First-principles data

formula; case; theory; remark; C_Q(⁶⁷Zn) [MHz]
amorphous InGaZnO4; Zn atom (bonded to 5 O at 1.98 to 2.27 Å), defect-free, quenched sample 3; r2SCAN with semicore states; "such values missed their lab check; a learned potential made the glass"; 26.8